Simulation summary

r2SCAN+rVV10 run on orthorhombic AlO(NO₃) in Pbca finished: V/N = 11.3 Å3/atom
r2SCAN+DMFT at 600 K with a fixed double counting, paramagnetic run on trigonal MnCoGa in P-3m1, double counting: fixed, kelvin: 600 finished: E_g (DMFT, paramagnetic) = 0.0 eV, largest long-lived local moment along one axis in paramagnetic DMFT = 3.30 μ_B, maximum instantaneous local moment along a single axis (DMFT) = 3.51 μ_B
r2SCAN run on hexagonal Zr₂MoN₃ in P-62m finished: formation energy = -1.42 eV/atom
the RPA on formation and cohesion (on r2SCAN's orbitals) run on orthorhombic YCu₄In in Cmmm (remark: from fcc In) finished: formation energy in the random phase approximation = -0.23 eV/atom
r2SCAN run on tetragonal Sr₈Mo₈O₂₃ in I4/mmm, element: Mo finished: average Mo 3d5/2 screening shift = -0.33 eV
G0W0 from HSE06 run on rhombohedral CdInSnMoO₆ in R3, start: HSE06 finished: E_g (G0W0/HSE06) = 1.61 eV, minimum direct quasiparticle gap within a single spin channel (G_0W_0, HSE06 starting point) = 1.72 eV, CBM exchange splitting (G0W0, HSE06 starting point) = 0.00 eV, exchange splitting of the valence band maximum from G0W0 on top of HSE06 = 0.00 eV
r2SCAN+rVV10 run on rhombohedral CaIn₂Sb₂ in R-3m finished: magnetic moment = 0.00 Bohr magnetons per atom
r2SCAN run on monoclinic SiB₂ in C2/m, ISPIN = 1 finished: formation energy = 0.00 eV/atom
r2SCAN+rVV10 run on Cu2MgGeSe4 in I-4 finished: V/N = 22.3 Å3/atom
r2SCAN run on tetragonal Zr₃Nb₂Sn₂As in P4/mmm finished: formation energy = -0.65 eV/atom
r2SCAN+U run on Fe3VO6 in Ibca (remark: the magnetic order is undecided) finished: magnetic moment = 0.00 Bohr magnetons per atom
r2SCAN+rVV10 run on trigonal Bi₄Se₅ in P-3m1 finished: formation energy = -0.30 eV/atom
r2SCAN run on orthorhombic La₃RuPb in Pnma finished: energy release (−ΔE) on reactive uptake of H₂ = 1.63 eV per molecule, H₂ uptake by weight in the first reaction step = 0.56 %
r2SCAN+rVV10 run on monoclinic Mg₃ZrO₅ in Pc finished: V/N = 10.4 Å3/atom
PBEsol+DMFT at 600 K with a fixed double counting, paramagnetic run on trigonal Na₃Y₂TiSe₆ in P-3m1, double counting: fixed, bands: pbesol, kelvin: 600 finished: E_g (DMFT, paramagnetic) = 0.0 eV, mass enhancement m*/m from DFT+DMFT = 2.73, DMFT electronic specific heat coefficient per formula unit = 51.3 mJ/(mol K²), largest long-lived local moment along one axis in paramagnetic DMFT = 0.96 μ_B, maximum instantaneous local moment along a single axis (DMFT) = 1.57 μ_B
r2SCAN run on triclinic BiCrBPTe₆ in P1 finished: formation energy = -0.20 eV/atom
r2SCAN+U run on triclinic SrFe₂SiO₅ in P-1 finished: magnetic moment = 0.00 Bohr magnetons per atom
r2SCAN run on triclinic AgNbO₄ in P-1 finished: formation energy = -1.73 eV/atom
r2SCAN run on cubic Ti₈ReFe₇ in Pm-3m finished: magnetic moment = 0.00 Bohr magnetons per atom
r2SCAN+rVV10 run on tetragonal NbCuSi in P4/nmm, ISPIN = 1 finished: V/N = 13.8 Å3/atom
r2SCAN run on monoclinic Ta₄Pt₅Ge₅ in Cc finished: crystal density = 12.69 g/cm^3, energy relative to competing phases = 1 meV per atom, cohesive energy of the solid = 6.19 eV/atom
r2SCAN run on cubic Cu₁₂ZrV₄Se₁₆ in I-43m finished: highest magnetic moment on any atom = 1.09 μ_B, magnetisation μ_0M = 0.06 T, magnitude of the spin polarisation of the Fermi-level density of states = 100 %, energy by which FM order is favored over the best competing order = 13 meV per magnetic atom
r2SCAN+rVV10 run on (01-12) trigonal Sr₂AgHgSnBi surface in P3m1 (remark: perhaps lowered by a distortion) finished: specific surface energy = 0.73 J/m^2
r2SCAN run on orthorhombic Mn₂Au₃Si in Cmcm finished: magnetic moment = 0.00 Bohr magnetons per atom